Calculated properties

According to GGA-PBEsol, an Au-on-Hf substitution in m-HfO$_2$ (charge -3, Au relaxed off the site, like an interstitial beside a vacancy) has an on-site force constant of Au along the softest direction of 4.5 eV/Å², a middle eigenvalue of the on-site force-constant matrix of Au of 7.5 eV/Å² and an on-site force constant of Au along the stiffest direction of 33.7 eV/Å².
At the RPBE//r2SCAN+rVV10 level, the reaction O(surface) + Br2(g) → 2 Br(surface) + 1/2 O2(g) on initially bare (110) surface of rutile GeO$_2$ after exchanging 0.9 oxygen atoms per square nanometer for 2 bromine atoms apiece (1.07 nm² cell) (remark: not checked against measurements; sensitive to the slab's thickness) shows a mean differential reaction energy over the range from zero to this coverage of 0.96 eV.